Computed values

With r²SCAN, we obtain for CoNiSi2 (P21/m) (1 + 1 superlattice) a crystal density of 6.173 g/cm3, a nearest-neighbor distance averaged over all atoms of 2.256 Å, an a-axis length of 5.154 Å, a b of 3.141 Å, a c of 5.776 Å and a cell angle beta (conventional cell) of 90.32 °.
With PBEsol, we obtain for Ca₂CuGe₃Zn₄ (P4̄m2, no. 115) a volume per atom of 18.0 Å^3/atom.
Calculations on Ba₂SSeSr₂Te₂ (Pmm2, no. 25) (m/n superlattice, m = 1, n = 1) with LDA (remark: doubtful: it includes the strain energy of another functional's geometry) yield a formation energy from the elements of -2.04 eV per atom.
Calculations on La₃LuO (Pm3̄m, no. 221) with HSE06 yield a DOS within ~0.4 eV of EF of 0.722 states/eV per atom.